Mg5RhAu2 [Pbam, #55] by DFT-r2SCAN => plasma frequency 4.67 eV, square root of the mean-square Fermi velocity 7.24 ×10⁵ m/s, ρ0λ product 17.8 ×10⁻¹⁶ Ω m², plasma frequency along the direction where it is lowest 4.12 eV, ħω_p (max) 5.15 eV, ρλ product along the best axis 15.2 ×10⁻¹⁶ Ω m²
Mg2TaNi3Sb3 [Cc, #9] by DFT-r2SCAN => mean Bader atomic volume of magnesium 5.9 Å^3, mean Bader atomic volume of tantalum 15.8 Å^3, mean Bader atomic volume of nickel 16.9 Å^3, mean Bader atomic volume of antimony 27.9 Å^3